Task: estimate the transition-state theory with Eckart tunneling on ωB97M-V//ωB97X-D3(BJ) result for the gas-phase ligand exchange Al(CH3CH(CH3)O)(CH3)2 + SiCl(CH3)3 → Al(CH3CH(CH3)O)(CH3)Cl + Si(CH3)4 (remark: not checked against measurements).
Answer: log₁₀ reaction probability per collision (100 °C, high-pressure limit) -18.9, log₁₀ reaction probability per collision (200 °C, high-pressure limit) -16.4, log₁₀ reaction probability per collision (300 °C, high-pressure limit) -14.8 and log₁₀ reaction probability per collision (400 °C, high-pressure limit) -13.7

Q: What does transition-state theory with Eckart tunneling on ωB97M-V//ωB97X-D3(BJ) (ωB97X-V for some structures) give for the gas-phase silylation reaction MoBr4 + SiHCl3 → Mo(SiCl3)Br3 + HBr (remark: not checked against measurements)?
A: The log₁₀ reaction probability per collision (100 °C, high-pressure limit) is -25.9, the log₁₀ reaction probability per collision (200 °C, high-pressure limit) is -21.4, the log₁₀ reaction probability per collision (300 °C, high-pressure limit) is -18.5 and the log₁₀ reaction probability per collision (400 °C, high-pressure limit) is -16.4.

Q: What does transition-state theory with Eckart tunneling on ωB97M-V//ωB97X-D3(BJ) give for the gas-phase conversion of RuF5 to RuBrF4 via protonolysis by HBr with release of HF (remark: this method missed its lab check on rates; in ωB97M-V at 300 °C it's limited by collisions, so only an upper bound; overstated, as the saddle lies below the reactants)?
A: The log₁₀ reaction probability per collision (100 °C, high-pressure limit) is 0.0, the log₁₀ reaction probability per collision (200 °C, high-pressure limit) is 0.0, the log₁₀ reaction probability per collision (300 °C, high-pressure limit) is -0.1 and the log₁₀ reaction probability per collision (400 °C, high-pressure limit) is -0.3.

Q: What does transition-state theory with Eckart tunneling on ωB97M-V//ωB97X-D3(BJ) give for the gas-phase protolysis NbF5 + CH3CH2OH → Nb(CH3CH2O)F4 + HF (remark: this method missed its lab check on rates; overstated, as the saddle lies below the reactants)?
A: The log₁₀ reaction probability per collision (100 °C, high-pressure limit) is -4.5, the log₁₀ reaction probability per collision (200 °C, high-pressure limit) is -4.7, the log₁₀ reaction probability per collision (300 °C, high-pressure limit) is -4.8 and the log₁₀ reaction probability per collision (400 °C, high-pressure limit) is -4.9.

Task: estimate the transition-state theory with Eckart tunneling on ωB97M-V//ωB97X-D3(BJ) result for the gas-phase oxidative addition Rh(hfac)(CO)2 + SiH2Cl2 → RhH(SiHCl2)(hfac)(CO)2 (hfac: hexafluoroacetylacetonate) (remark: this method missed its lab check on rates; may be far slower at low pressure).
Answer: log₁₀ reaction probability per collision (100 °C, high-pressure limit) -12.5, log₁₀ reaction probability per collision (200 °C, high-pressure limit) -11.2, log₁₀ reaction probability per collision (300 °C, high-pressure limit) -10.2 and log₁₀ reaction probability per collision (400 °C, high-pressure limit) -9.6

Q: What does transition-state theory with Eckart tunneling on ωB97M-V//ωB97X-D3(BJ) give for the gas-phase reaction between Sn(CH3)4 and SiF2 yielding the insertion product Sn(SiF2CH3)(CH3)3 (remark: this method missed its lab check on rates; may be far slower at low pressure)?
A: The log₁₀ reaction probability per collision (100 °C, high-pressure limit) is -17.2, the log₁₀ reaction probability per collision (200 °C, high-pressure limit) is -14.6, the log₁₀ reaction probability per collision (300 °C, high-pressure limit) is -12.9 and the log₁₀ reaction probability per collision (400 °C, high-pressure limit) is -11.6.

Q: What does transition-state theory with Eckart tunneling on ωB97M-V//ωB97X-D3(BJ) give for gas-phase ligand exchange between GeH4 and AlI3 to form GeH3I and AlHI2 (remark: not checked against measurements)?
A: The log₁₀ reaction probability per collision (100 °C, high-pressure limit) is -16.1, the log₁₀ reaction probability per collision (200 °C, high-pressure limit) is -13.5, the log₁₀ reaction probability per collision (300 °C, high-pressure limit) is -11.8 and the log₁₀ reaction probability per collision (400 °C, high-pressure limit) is -10.6.

Task: estimate the transition-state theory with Eckart tunneling on ωB97M-V//ωB97X-D3(BJ) result for the gas-phase abstraction Al(CH3CH(CH3)O)(CH3)2 + F → Al(CH3C(CH3)O)(CH3)2 + HF (remark: in ωB97M-V at 300 °C it's limited by collisions, so only an upper bound; overstated, as the saddle lies below the reactants; the pair may be trapped as a complex).
Answer: log₁₀ reaction probability per collision (100 °C, high-pressure limit) 0.0, log₁₀ reaction probability per collision (200 °C, high-pressure limit) 0.0, log₁₀ reaction probability per collision (300 °C, high-pressure limit) 0.0 and log₁₀ reaction probability per collision (400 °C, high-pressure limit) 0.0

Q: What does transition-state theory with Eckart tunneling on ωB97M-V//ωB97X-D3(BJ) give for gas-phase SiHCl3 activation by PtCl2(CO)2 through oxidative addition to yield PtH(SiCl3)Cl2(CO)2 (remark: this method missed its lab check on rates; may be far slower at low pressure)?
A: The log₁₀ reaction probability per collision (100 °C, high-pressure limit) is -19.3, the log₁₀ reaction probability per collision (200 °C, high-pressure limit) is -16.4, the log₁₀ reaction probability per collision (300 °C, high-pressure limit) is -14.5 and the log₁₀ reaction probability per collision (400 °C, high-pressure limit) is -13.1.

Q: What does transition-state theory with Eckart tunneling on ωB97M-V//ωB97X-D3(BJ) give for the homogeneous gas-phase ligand metathesis Ta(CH3)3Cl2 + SiH3N(CH3)2 → Ta(N(CH3)2)(CH3)3Cl + SiH3Cl (remark: not checked against measurements)?
A: The log₁₀ reaction probability per collision (100 °C, high-pressure limit) is -17.4, the log₁₀ reaction probability per collision (200 °C, high-pressure limit) is -15.2, the log₁₀ reaction probability per collision (300 °C, high-pressure limit) is -13.7 and the log₁₀ reaction probability per collision (400 °C, high-pressure limit) is -12.7.

Task: estimate the transition-state theory with Eckart tunneling on ωB97M-V//ωB97X-D3(BJ) result for the gas-phase silylation reaction Ti(CH3)Cl3 + SiHCl3 → Ti(SiCl3)(CH3)Cl2 + HCl (remark: not checked against measurements).
Answer: log₁₀ reaction probability per collision (100 °C, high-pressure limit) -33.4, log₁₀ reaction probability per collision (200 °C, high-pressure limit) -27.6, log₁₀ reaction probability per collision (300 °C, high-pressure limit) -23.8 and log₁₀ reaction probability per collision (400 °C, high-pressure limit) -21.1

Task: estimate the transition-state theory with Eckart tunneling on ωB97M-V//ωB97X-D3(BJ) result for gas-phase HCl activation by IrCl(CO)2 through oxidative addition to yield IrHCl2(CO)2 (remark: this method missed its lab check on rates; overstated, as the saddle lies below the reactants; may be far slower at low pressure).
Answer: log₁₀ reaction probability per collision (100 °C, high-pressure limit) -0.7, log₁₀ reaction probability per collision (200 °C, high-pressure limit) -1.3, log₁₀ reaction probability per collision (300 °C, high-pressure limit) -1.7 and log₁₀ reaction probability per collision (400 °C, high-pressure limit) -2.0